Calculated properties

We ran HSE06 on O vacancy with added N near the amorphous SiO₂/amorphous InGaZnO₄ interface (in the amorphous InGaZnO₄, 0.8 Å away from interface 1) (remark: one site in one model; a lower structure may be missing; not checked against measurements) and found that its energy gain on capture of a free N atom (positive if bound), Fermi level at the a-InGaZnO₄ conduction band minimum is 4.52 eV.

We ran HISS on O vacancy with added N near the amorphous Al₂O₃/amorphous InGaZn₄O₇ interface (in the amorphous InGaZn₄O₇, 6.4 Å away from interface 1) (remark: one site in one model; not checked against measurements) and found that its Eb(N) at constant q = 0 (vs. free N atom, Eb > 0 means bound) is 3.25 eV and its energy gain on capture of a free N atom (positive if bound), Fermi level at the a-InGaZn₄O₇ conduction band minimum is 5.24 eV.

We ran HISS on O vacancy with added N near the amorphous Al₂O₃/amorphous InGaZnO₄ interface (in the amorphous InGaZnO₄, 2.4 Å away from interface 1) (remark: one site in one model; a nearby site is lower; a lower state of another sort isn't counted; a lower structure may be missing; includes a wider rearrangement of the stack; not checked against measurements) and found that its Eb(N) at constant q = +2 (vs. free N atom, Eb > 0 means bound) is 2.71 eV.

We ran r2SCAN on O vacancy with added N near the amorphous HfO₂/amorphous InGa₃Zn₂O₈ interface (in the amorphous HfO₂, 0.2 Å away from interface 1) (remark: one site in one model; includes a wider rearrangement of the stack; a lower structure may be missing; the passivant doesn't stay bonded at the defect; not checked against measurements) and found that its binding energy of N relative to a free N atom (positive if bound), Fermi level at the VBM of amorphous InGa₃Zn₂O₈ is 6.05 eV and its energy gain on capture of a free N atom (positive if bound), Fermi level at the centre of the a-InGa₃Zn₂O₈ gap is 4.35 eV.

When O vacancy with added N near the amorphous Al₂O₃/amorphous InGa₃Zn₂O₈ interface (in the amorphous InGa₃Zn₂O₈, 0.3 Å away from interface 1) is calculated with HISS (remark: one site in one model; not checked against measurements), the Eb(N) at constant q = +1 (vs. free N atom, Eb > 0 means bound) is 3.49 eV, the Eb(N) at constant q = 0 (vs. free N atom, Eb > 0 means bound) is 3.51 eV and the energy gain on capture of a free N atom (positive if bound), Fermi level at the a-InGa₃Zn₂O₈ conduction band minimum is 4.14 eV.

We ran r2SCAN on the oxygen vacancy after N addition in the near-interface region of Al₂O₃ (amorphous) on In₂O₃(001) (bixbyite) (in the bixbyite In₂O₃ region, d = 0.0 Å from interface 1) (remark: one site in one model; includes a wider rearrangement of the stack; not checked against measurements) and found that its Eb(N) at constant q = +2 (vs. free N atom, Eb > 0 means bound) is 2.75 eV, its Eb(N) at constant q = +1 (vs. free N atom, Eb > 0 means bound) is 3.46 eV and its Eb(N) (isolated-atom reference, EF = EV of bixbyite In₂O₃, positive if bound) is 3.51 eV.